First-principles data

Within DFT-r2SCAN, the arsenic vacancy (V_As) close to the interface of indium-terminated InAs(001) with Al2O3 (2.0 Å inside InAs from interface 1, the cation-terminated top InAs (001) surface capped by Al2O3) (remark: one site in one model; shallow levels aren't counted; a nearby site is lower; a lower state of another sort isn't counted; includes a wider rearrangement of the stack; the defect moves or rebonds away from this site) is found to have a q (E_VBM ≤ E_F ≤ E_CBM, InAs) of 1 e.